{"compound": "Al diffusion in the fcc Cu matrix, away from grain boundaries", "method": "RPBE", "remark": "the same calculation in r2SCAN missed its lab check", "substitutional Al energy relative to the most stable Al site there [eV]": 0.00, "substitutional aluminum–copper vacancy pair energy relative to the most stable aluminum state there [eV]": 0.98}